Simulation summary

Calculations on BaZrPt$_{4}$ (F$\bar{4}$3m, cubic) with PET-OMat-S (machine-learned potential) yield a volume of 19.7 Å³ per atom.